compound  system  functional  remark  Ge IAO charge (ground state) [e]
SiO2 on Si0.75Ge0.25(110) strained to Si  Ge atom (bonded to 3 Si at 2.48 to 2.64 Å and 1 Ge at 2.64 Å; 1.7 Å from the defect's centre; 6.0 Å into the Si0.75Ge0.25 from the interface) at a Si vacancy (charge -2; 4.5 Å into the Si0.75Ge0.25 from the interface) in a stack  DFT-HSE06  one small model of the interface  0.00